Computed values

[rev-vdW-DF2] NHCHCHN* on Al/Ni-terminated NiAl(110): net Bader charge on the adsorbate = -1.66 e, work function change on adsorption (one adsorbate per 0.94 nm²) = -0.68 eV, highest harmonic wavenumber of the adsorbate = 3471 cm-1
[rev-vdW-DF2] ruthenium (10-11) substrate carrying an adsorbed layer of atomic hydrogen, A = 0.93 nm²: work function (17.3 per nm²) = 5.32 eV, mean Bader charge per adsorbate (17.3 per nm²) = -0.19 e, work function (22.7 per nm²) = 5.20 eV, mean Bader charge per adsorbate (22.7 per nm²) = -0.15 e, work function (23.8 per nm²) = 5.10 eV, mean Bader charge per adsorbate (23.8 per nm²) = -0.14 e
[HSE06 ΔSCF on r2SCAN+rVV10 geometries] β-Si3N4(10-10) with 4.5 NH2 and 4.5 NH per nm², N atom (in C6H18HfN3; bonded to 2 C and Hf; one of 3 alike) of the adsorbed product of the step N-H* + Hf(NMe2)4 → N-Hf(NMe2)3* + HNMe2, coverage 0.76 per nm² (remark: not checked against measurements; the product may have lower forms): core-level N 1s binding-energy shift (relative to N bonded to 2 C and Hf in gaseous Hf(NMe2)4) = -1.46 eV
[r2SCAN ΔSCF on r2SCAN+rVV10 geometries] RuAl(110) (clean surface), surface Ru atom (bonded to 6 Al and 4 Ru, and to Si of the adsorbate; level with the adsorbate-free surface's top heavy atom) beside reacted SiI4 (split into ISi (on Ru) and 3 × I (on Ru)), adsorbate coverage of 1.00 per nm² (remark: its lab check passed, but had no case like this; its calibration, in a metal, may not carry over; other products may be lower): core-level Ru 3d5/2 binding energy (from the Fermi level, calibrated to one measured line) = 278.83 eV